{"formula": "BiVO4", "sg": "Cmmm", "xc": "LDA", "enthalpy of formation [eV per atom]": -1.99}
{"formula": "In₂BP₃", "sg": "P3m1, No. 156", "xc": "GGA-PBE", "remark": "doubtful: it includes the strain energy of another functional's geometry", "enthalpy of formation [eV per atom]": 0.09}
{"formula": "SrMgS₂", "sg": "R3̄m, No. 166", "xc": "r²SCAN+D3(BJ)", "remark": "doubtful: it includes the strain energy of another functional's geometry", "enthalpy of formation [eV per atom]": -2.10}
{"formula": "ZrTiO4", "sg": "Pmmn", "xc": "LDA", "enthalpy of formation [eV per atom]": -3.57, "experimental value": "ZrTiO4 (Pbcn): formation enthalpy = -2024.1 kJ/mol (298 K)"}
{"formula": "ordered Si₁.₅Ge₀.₅Ta", "sg": "F222, No. 22", "xc": "PET-OMat-S (machine-learned potential)", "enthalpy of formation [eV per atom]": 0.22}
{"formula": "MnNiAg₂", "sg": "P4/mmm, No. 123", "xc": "r²SCAN+rVV10", "remark": "doubtful: it includes the strain energy of another functional's geometry", "enthalpy of formation [eV per atom]": 0.21}
{"formula": "RbNiV₂O₇", "sg": "P2/c, No. 13", "xc": "PBE+U", "enthalpy of formation [eV per atom]": -2.04}
{"formula": "ZrSi", "sg": "Cmcm", "xc": "LDA", "enthalpy of formation [eV per atom]": -0.52, "experimental value": "ZrSi (phase not stated): formation enthalpy = -155 kJ/mol (298 K)"}